First-principles data

With HSE06, we obtain for N at an interstitial site in InGaZnO<sub>4</sub> (IGZO) in #10 (Ga and Zn ordered in rows, charge +2, spin 1/2, about Cs symmetry, nucleus: Ga with 5 O at 1.83 to 2.09 Å, 2.47 Å from the atom with the most spin) an atomic spin population (Voronoi partitioning) of -0.001 electrons, a local s-channel spin population (PAW-sphere projection) of -0.001 electrons, a p contribution to the site's PAW-sphere spin magnetisation of -0.001 electrons and a N<sub>d</sub>↑ − N<sub>d</sub>↓ in the atom's PAW sphere of 0.001 electrons.